{"formula": "BaSrCdAs2", "sg": "Cmc21", "xc": "TM", "me* [m₀]": 0.13}
{"formula": "monoclinic Mg₂V₃O₈ (magnesium vanadium oxide)", "sg": "C2/m", "case": "(100) surface plane, 9.8 Å thick film", "xc": "HISS", "remark": "doubtful: this k-mesh is coarse for a metal", "ionization energy [eV]": 5.6}
{"formula": "tetragonal Rb₂NaMgF₆ (rubidium sodium magnesium fluoride)", "sg": "I4/mmm", "case": "Cs_Rb, 1 out of 6", "xc": "BEEF-vdW", "remark": "doubtful: it includes the strain energy of another functional's geometry", "energy of substitution [eV]": 0.1}
{"formula": "Y3TiGa12", "sg": "P4/mmm", "xc": "DFT-LDA", "near-Fermi-level density of states (DOS, window half-width ≈ 0.4 eV) [states/eV per atom]": 0.420}
{"formula": "orthorhombic Ti-Pd compound Ti₅Pd", "sg": "Cmmm", "case": "Ta_Ti (site 2 of 3), 1 out of 20", "xc": "HSE06 hybrid DFT", "energy of substitution [eV]": 0.1}
{"formula": "monoclinic Bi₂AgO₃F(010) slab", "sg": "P2₁/m", "case": "8.9 Å thick film", "xc": "HSE06 hybrid DFT", "computed band-gap energy [eV]": 3.1}
{"formula": "rhombohedral Zr-Fe-Al compound Zr₂FeAl₃", "sg": "R3̄m", "case": "Zr_Fe⁰, periodic cell with 24 atoms", "xc": "PBEsol+DMFT", "max. long-lived d moment (PM state) [μB]": 1.115, "highest instantaneous on-site magnetic moment of the d electrons [μB]": 2.024}
{"formula": "tetragonal Ta-Co-Al compound TaCoAl₂", "sg": "P4/mmm", "case": "Vac_Co⁰, periodic cell with 32 atoms", "xc": "HSE06 hybrid DFT", "near-Fermi-level density of states (DOS, window half-width ≈ 0.4 eV) [states/eV per atom]": 0.282}
{"formula": "hexagonal Nb-Ru compound NbRu₃(0001) slab", "sg": "P6₃/mmc", "case": "8.7 Å thick film", "xc": "DFT (PBEsol)", "work function Φ [eV]": 4.6}
{"formula": "monoclinic Nb₂PtS₄Se₂", "sg": "C2/m", "xc": "optB86b-vdW", "near-Fermi-level density of states (DOS, window half-width ≈ 0.4 eV) [states/eV per atom]": 0.175}
{"formula": "orthorhombic Ca-Mg-In compound Ca₃MgIn(001) slab", "sg": "Cmcm", "case": "5.4 Å thick film", "xc": "HSE06 hybrid DFT", "remark": "doubtful: it includes the strain energy of another functional's geometry", "surface energy [J/m²]": 0.6}
{"formula": "CaTiIr2Ge", "sg": "I-4m2", "case": "neutral Ti-on-Ca antisite, 25-atom cell, from the pure elements", "xc": "optB88-vdW", "remark": "doubtful: it includes the strain energy of another functional's geometry", "E_form [eV]": 1.2}
{"formula": "monoclinic Mg-Sn-Bi compound Mg₆Sn₅Bi", "sg": "C2/m", "case": "Zn_Sn (site 3 of 3), 1 out of 10", "xc": "r2SCAN meta-GGA", "cell length a [Å]": 9.702, "b lattice parameter [Å]": 14.17, "unit-cell edge length c [Å]": 4.679, "⟨dNN⟩ (dopant site, 12-fold coordination) [Å]": 3.154, "change in average atomic volume [%]": -2.110}
{"formula": "orthorhombic cesium tetrabromogallate (CsGaBr₄)", "sg": "Pnma", "case": "Vac_Br⁰ (site 1 of 3), periodic cell with 24 atoms", "xc": "optB88-vdW", "total spin moment per cell [μB]": 1.001, "maximum spin magnetic moment on a single atom [μB]": 0.302}
{"formula": "trigonal Ca-Al-Sn compound Ca₃Al₄Sn₂", "sg": "P31m", "case": "Vac_Al⁰ (9-fold site), periodic cell with 54 atoms", "xc": "r2SCAN+D3(BJ)-ATM", "near-Fermi-level density of states (DOS, window half-width ≈ 0.4 eV) [states/eV per atom]": 0.360}
{"formula": "orthorhombic Y-Lu-Au compound YLuAu₆", "sg": "Pmm2", "xc": "r2SCAN meta-GGA", "bulk modulus [GPa]": 117}
{"formula": "orthorhombic MgHN", "sg": "Ama2", "case": "C_N, 1 out of 16", "xc": "DFT-LDA", "total spin moment per cell [μB]": 1, "maximum spin magnetic moment on a single atom [μB]": 0.603}
{"formula": "NbS₂Br₂", "case": "free-standing 2D crystal", "xc": "DFT (PBEsol)", "EA [eV]": 4.0}
{"formula": "monoclinic Pt-Pd-Bi compound Pt₂Pd₈Bi", "sg": "C2/m", "xc": "HSE06 hybrid DFT", "near-Fermi-level density of states (DOS, window half-width ≈ 0.4 eV) [states/eV per atom]": 0.815}
{"formula": "tetragonal InAu₂Sb (indium gold antimonide)", "sg": "P4/mmm", "case": "(110) surface plane, 5.6 Å thick film", "xc": "rev-vdW-DF2", "remark": "doubtful: it includes the strain energy of another functional's geometry", "surface energy [J/m²]": 0.6}
{"formula": "orthorhombic Sc-Ni-Li-Al compound ScNiLiAl", "sg": "Imm2", "xc": "r2SCAN meta-GGA", "cell volume per atom [Å³/atom]": 15}
{"formula": "orthorhombic In₃B₂PAs₄(100) slab", "sg": "Imm2", "case": "7.6 Å thick film", "xc": "MS1", "near-Fermi-level density of states (DOS, window half-width ≈ 0.2 eV) [states/eV per atom]": 0.102}
{"formula": "hexagonal NbMoSi (niobium molybdenum silicide)", "sg": "P6̄2m", "xc": "PET-OMat-S (machine-learned potential)", "remark": "without LO-TO splitting", "maximum zone-center phonon frequency (no LO-TO splitting) [cm^-1]": 444}
{"formula": "cubic Pd₂AgSe₄ (palladium silver selenide)", "sg": "Fd3̄m", "case": "Ag_Se⁰, supercell size: 56 atoms, reference: pure elements", "xc": "HSE06 hybrid DFT", "remark": "doubtful: it includes the strain energy of another functional's geometry", "E_form [eV]": 0.5}